We ran ωB97X-D3(BJ) on the reactant complex of the gas-phase protolysis ScCp2Cl + CH3OH → Sc(CH3O)Cp2 + HCl (multiplicity: singlet) and found that its entropy minus the summed entropies of the isolated reactants, all at 1 bar and 298 K is -172.8 J/(mol K) and its sum of Hirshfeld atomic charges Σq over the fragment from reactant 1 is -0.18 e. When B_Ga–Gaᵢ in wurtzite GaN (charge 0, spin 1/2, about Cs symmetry, nucleus: Ga with 3 N at 1.94 to 1.95 Å and 1 B at 2.00 Å, 2.99 Å from the atom with the most spin) is calculated with r2SCAN on HSE06 geometries, the e²qQ/h for ⁶⁹Ga is -15.0 MHz and the ∫(ρ↑ − ρ↓) dV over the atom's Voronoi cell is 0.100 electrons. When the band of the bend of SiH bonded to three C (mixed with the Si-C stretch of C bonded to four Si; the highest in wavenumber of 3 such; one mode per cell) at the reacting site after the step SiH4(g) → SiH3* + H* (at two bonded surface atoms (bare Si and bare C)) on otherwise H-saturated 4H-SiC(11-20) surface (supercell cross-section 1.1 nm²) is calculated with GGA-PBEsol (remark: not checked against measurements; the product may have lower forms; rough, from few k-points), the IR band intensity per simulation cell (sum over both field directions parallel to the surface) is 43 km/mol. When the band of the Si-O stretch of O bonded to Hf and Si (mixed with the bend of OH bonded to Hf and Si; Hf-O stretch of O bonded to Hf and Si; one mode per cell) at the reacting site before the step O-HfCl(OH)2* + H2O → O-Hf(OH)3* + HCl (earlier: HfCl4 binds at O-H and loses Cl as HCl, then H2O replaces the grafted group's Cl with OH, releasing HCl (twice)) on low-cristobalite SiO₂(101) (single-silanol coverage: 4.9 nm⁻²) (supercell cross-section 1.6 nm²) is calculated with rev-vdW-DF2, the average length of the bonds undergoing the stretching vibration is 1.628 angstrom. When an added Ti atom (bonded to 3 O at 1.88 to 2.04 Å and 2 Mo at 2.59 to 3.51 Å; 2.5 Å into the amorphous SiO2 from the electrode's outer plane) at Ti on Si's site (2.5 Å into the amorphous SiO2 from the electrode's outer plane) in a stack of metal-insulator-metal stack (amorphous SiO₂, Mo(110) electrodes, O excess of 1.8 atoms/nm²) is calculated with r²SCAN (remark: one small model of the interface; the stack has a lower, rebuilt form; includes a wider rearrangement of the stack), the Bader charge on Ti in the ground state is 1.76 e and the electron gain Δn at the core-hole site (bands within ~1 eV of E_F) is 0.96. When the gas-phase reaction Ti(NEtMe)(OMe)3 → Ti(OMe)3 + NEtMe is calculated with a collision-limit estimate on r2SCAN-D4//PBE0-D3(BJ) (remark: not checked against measurements), the maximum possible log10 k∞ at 200 °C, k∞ in s⁻¹ is -11.9, the maximum possible log10 k∞ at 300 °C, k∞ in s⁻¹ is -6.2 and the maximum possible log10 k∞ at 400 °C, k∞ in s⁻¹ is -2.3. When a random distribution of Zn on the W sublattice of W in Im-3m (c = 12.0/100 per lattice site) is calculated with r2SCAN on PBEsol geometries, the DOS at E_F is 0.46 states/(eV atom). We ran r²SCAN on palladium diffusion via vacancies in IrO₂ in P4₂/mnm (Ir-substitutional, in a pair with V_Ir, rich limits at Δμ_i = 0 or zero vacancy formation energy, whichever is reached first, without other compounds) (remark: this method missed its lab check; a structure wasn't relaxed in its final electronic state; diffusion in real samples may be far faster) and found that its Ir-rich activation energy for diffusion via equilibrium vacancies is 8.38 eV and its O-rich activation energy for diffusion via equilibrium vacancies is 5.53 eV. When nitrogen on the sulfur sublattice at the S-core 30° Shockley partial dislocation in ZnS in F-43m (Burgers vector 1/6⟨112⟩, line along ⟨110⟩, glide plane (111), core structure: glide set, unreconstructed, one defect per 15.2 Å of line) is calculated with r²SCAN, the shortest interatomic distance from N in the bulk crystal (charge state -1) is 1.95 angstrom and the Lowdin charge of N, bulk defect in charge state -1 is -1.64 e. We ran transition-state theory on RPBE//r2SCAN+rVV10 on the reaction GeCl4(g) → GeCl3* + Cl* (dissociative adsorption) at two top atoms that face each other across a trough (bare Si and bare Si) on H-covered Si(110) surface, apart from the reacting sites (periodic surface cell, 1.25 nm²) (remark: r2SCAN+rVV10 missed its lab check on barriers) and found that its decadic logarithm of the rate per available site in 1/s, from the gas phase over the barrier, at 1 Torr and 400 °C is -0.2, its decadic logarithm of the rate per available site in 1/s, from the gas phase over the barrier, at 1 Torr and 600 °C is 0.4, its decadic logarithm of the rate per available site in 1/s, from the gas phase over the barrier, at 1 Torr and 800 °C is 0.9 and its decadic logarithm of the rate per available site in 1/s, from the gas phase over the barrier, at 1 Torr and 1000 °C is 1.2. When an intermediate of the gas-phase ligand exchange WOF4 + Al(N(CH3)2)3 → WO(N(CH3)2)F3 + Al(N(CH3)2)2F (singlet state, after bond formation but before bond cleavage) is calculated with PW6B95-D3(BJ)//ωB97X-D3(BJ) (remark: not checked against measurements), the H(298 K) − ΣH(free reactants, 298 K) is -181.0 kJ mol⁻¹. When Zr on Al's site next to a vacancy of N in wurtzite AlN in P63mc (charge -1, spin 1/2, about Cs symmetry, nucleus: N with 4 Al at 1.88 to 1.92 Å, 4.12 Å from the atom with the most spin, mean of 2 alike) is calculated with r2SCAN on HSE06 geometries, the ¹⁴N quadrupole coupling constant e²qQ/h is -0.12 MHz and the ∫(ρ↑ − ρ↓) dV over the atom's Voronoi cell is 0.011 electrons. We ran RPBE on H diffusion in fcc Ir along the Σ3 (111) symmetric tilt grain boundary with tilt axis [1-10] (remark: the same calculation in r2SCAN missed its lab check) and found that its energy of substitutional H above the most favourable H configuration there is 0.48 eV and its interstitial H energy relative to the most stable H site there is 0.00 eV. When the protolytic elimination of CH₄ from Si(CH₃)₄ + HI to form SiI(CH₃)₃ in the gas phase is calculated with transition-state theory with Eckart tunneling on ωB97M-V//ωB97X-D3(BJ) (remark: this method missed its lab check on rates), the log10 rate constant (cm3 molecule-1 s-1, 100 °C, high-P limit) is -31.8, the log10 rate constant (cm3 molecule-1 s-1, 200 °C, high-P limit) is -27.8, the log10 rate constant (cm3 molecule-1 s-1, 300 °C, high-P limit) is -25.1 and the log10 rate constant (cm3 molecule-1 s-1, 400 °C, high-P limit) is -23.2. When the Rh(acac)3 adsorbate on the (211) face of Rh bearing an adlayer of 10.1 hydrogen atoms per square nanometer (1.78 nm² cell, acac: acetylacetonate) is calculated with rev-vdW-DF2, the smallest bond length between C of the adsorbate and Rh of the surface is 2.15 angstrom, the smallest bond length between O of the adsorbate and Rh of the surface is 2.08 angstrom, the maximum C–C bond distance in the adsorbate is 1.51 angstrom, the longest intra-adsorbate Rh-O bond length is 2.03 angstrom and the longest intra-adsorbate C-O bond length is 1.38 angstrom. We ran TASK on a vacant Ga site holding 2 added H near the interface between amorphous Al₂O₃ and the amorphous InGaZnO₄ beneath it (z = 2.2 Å into amorphous InGaZnO₄, with z = 0 at interface 1) (remark: one site in one model; the glass itself may hold the carrier; the passivant doesn't stay bonded at the defect; includes a wider rearrangement of the stack; an unsure charge correction; the same calculation in HSE06 missed its lab check) and found that its ε(+1/-1) − E_VBM, a-InGaZnO₄ is 0.29 eV. When an O atom (neighbours Ga at 1.94 Å (which has 5 O), Ga at 2.07 Å (5 O), In at 2.08 Å (5 O), In at 2.36 Å (6 O)) in amorphous indium-gallium oxide (2:1 In:Ga) (defect-free quenched configuration #4, spectral broadening 1 eV, measured ZnO peak used as the energy calibration standard) is calculated with r2SCAN with half a core hole (remark: not checked against measurements; a learned potential made the glass), the maximum cross-section σ_max of the 1st of 3 O K-edge absorption peaks is 0.98 Mb, the absolute height of the 2nd of 3 peaks in the oxygen K-edge absorption spectrum is 0.77 Mb and the O K-edge absorption cross section at the 3rd of 3 peaks is 1.16 Mb. We ran r2SCAN+rVV10 on Sn adatom defect on a suspended 1T-HfS₂ monolayer (remark: a carrier spreads over the cell; such values missed their lab check) and found that its ε(2+/+) − E_v is 0.99 eV, its E_c − ε(2+/+) is 0.64 eV, its ε(+2/+1) vs. vacuum is -5.72 eV, its ε(+/0) − E_v is 1.35 eV, its E_c − ε(+/0) is 0.28 eV and its ε(+1/0) vs. vacuum is -5.36 eV. When layered hexagonal (held flat) AlN with Li on 8.33% of the cation sites and V on 8.33% of the cation sites (stress-free, one quasi-random Al40Li4V4N48 cell) is calculated with r2SCAN+rVV10 (remark: not checked against measurements; a structure has almost no gap, so the k-mesh may be too coarse), the relative energy with respect to the wurtzite phase is 71.1 meV per formula unit. We ran r²SCAN on an N vacancy near the Si₃N₄/polar-GaN interfaces (3.7 Å deep in a-Si₃N₄ on N-face GaN (000-1), interface 2, 3 Si neighbours) (remark: one site in one model; includes a wider rearrangement of the stack; not converged with the cell's size; the same calculation in HSE06 missed its lab check) and found that its effective correlation energy U for defect charge q = +2 is 0.16 eV. We ran r2SCAN-D4/SMD//B3LYP-D4 on the aqueous-phase water attack that cleaves the Si-C bond of a low-k carbon-doped oxide model (the Si(OH)₃-CH₃ cluster) (direct mechanism in pure water, no adduct, 6 extra explicit H2O, alternative to the lowest-energy path found) (remark: this method missed its lab check) and found that its overall free-energy barrier ΔG‡ (25 °C, largest climb from the reactants or any earlier minimum) is 184.2 kJ mol⁻¹. We ran r2SCAN ΔSCF on r2SCAN+rVV10 geometries on a W atom (in C4O4W; bonded to 4 C, and to 4 Cu of the surface) of the adsorbed product of the step W(CO)5* → W(CO)4* + CO* (earlier: W(CO)6 dissociates at its bond to CO) on bare Cu(111) (coverage 1.14 per nm²) (remark: its lab check passed, but had no case like this; its calibration, in a metal, may not carry over; the product may have lower forms; less sure for a transition metal in a compound) and found that its E_B(W 4f7/2) (E_F = 0, calibrated to one experimental line) is 30.78 eV. We ran HSE06 ΔSCF on r2SCAN geometries on Ca_Hf–V_O in monoclinic HfO₂ in P2₁/c (charge 0, on the O site with 3 Hf at 2.04 to 2.14 Å, atom: Ca with 6 O at 2.19 to 2.34 Å, part of the defect) (remark: such values missed their lab check, which had only other elements) and found that its ΔE_B(Ca 2p) relative to Ca_Hf (q = -2) is 1.04 eV. When the gas-phase dissociation SeMe(NiPr2)⁻ (in loosely held pieces) → Se(NiPr2) + CH3⁻ is calculated with ωB97M-V//ωB97X-D3(BJ) (remark: not checked against measurements), the reaction energy for dissociation at 0 K is 2.27 eV. When interstitial cobalt diffusion in RuSi in Pm-3m is calculated with r²SCAN, the Q_B(Co, TS) from Bader charge analysis is -0.95 e, the transition-state cobalt magnetic moment is 0 μB, the relaxation volume ΔV_rel at the transition state is 20.0 Å3, the shortest Co-Si interatomic distance at the saddle point is 1.97 angstrom and the shortest Co-Ru interatomic distance at the saddle point is 2.14 angstrom. When Ti_Cd in Mg₃CdTe₄ in P-43m (chemically ordered alloy, elemental reservoirs (Δμ_i = 0 for all species)) is calculated with r2SCAN+rVV10 with HSE06 band edges (remark: not checked against measurements), the formation energy (E_F = E_g/2) is 0.34 eV and the most stable charge state with the Fermi level at midgap is 0.00 e. We ran rev-vdW-DF2 on an ordered monolayer of the phosphonic acid C10H6F17O3P (R-PO(OH)2 → RPO3H* + H*, R = 1H,1H,2H,2H-perfluorodecyl, H* on a surface anion) on bare rutile SnO2(110) (3.11 molecules per nm², 2 per cell) (remark: this kind of calculation missed its lab check; sensitive to the slab's thickness; a proton has passed between the heads, so the equation gives their average form) and found that its adlayer thickness from the outermost atom of the uncoated surface to that of the adsorbates, disregarding hydrogen is 13.5 angstrom. We ran LC-ωPBE-D3(BJ)/SMD//B3LYP-D4 on the breaking of the germanium-germanium bond in GeH₂(GeH₃)-GeH₃ (a molecular model of germanium) by the OH⁻ ion in water (with 1 more explicit water and 1 M etchant, direct path bypassing any adduct) (remark: this method missed its lab check; with so few waters the barrier may be far off; ωB97M-V's barriers for Ge and SiGe are far above those from measured etch rates) and found that its overall free-energy barrier ΔG‡ (25 °C, largest climb from the reactants or any earlier minimum) is 98.6 kJ mol⁻¹ and its log10(k_Eyring/s⁻¹) per bond at 25 °C with 1 mol/L etchant is -4.5. When an O vacancy near the interface of Al₂O₃ on SiO₂ on Si(001) (a-SiO₂, 2.2 Å from interface 3, the 2nd SiO₂/Al₂O₃ interface, 1 Al + 1 Si nearest neighbours) is calculated with r²SCAN (remark: one site in one model; shallow levels aren't counted), the equilibrium charge state for any Fermi level position in the Si gap is 0.00 e. We ran RPBE//rev-vdW-DF2 on surface reaction SiH₃CH₃* → CH₃* + SiH₃* over Si-terminated C54-phase TiSi₂(111) pre-covered by 8.8 Si atoms per square nanometre (cell cross-section 1.36 nm^2) (remark: the reactant is unbound in this method, so this means little) and found that its activation energy from the adsorbed reactant is 1.82 eV. We ran dielectric-dependent range-separated hybrid r2SCAN on Co-for-Zr substitution in a freestanding 1T-phase ZrSe₂ monolayer (remark: depends on the cell's size; such values missed their lab check) and found that its ε(0/-) − E_v is 0.50 eV, its E_c − ε(0/-) is 1.32 eV and its ε(0/-1) vs. vacuum is -5.99 eV. We ran r²SCAN on an O atom (bonded to 2 Ga and 1 Zn; 2.98 Å from the defect) at interstitial H (charge +1; as a hydroxyl; nearest metals Ga at 2.3 Å, Ga at 2.3 Å, Zn at 2.4 Å, Ga at 2.7 Å and Zn at 3.0 Å) in amorphous gallium-zinc oxide (1:1 Ga:Zn) (remark: not checked against measurements; a learned potential made the glass; includes a lasting rearrangement of the glass; without the cell's charged background, about 0.2 eV higher per unit of positive charge; with the core hole its sign may differ) and found that its initial-state chemical shift of the O 1s binding energy from its mean in the defect-free film is -0.03 eV and its initial-state O 1s core-level shift (CLS) from the same atom's binding energy in the pristine structure is -0.02 eV.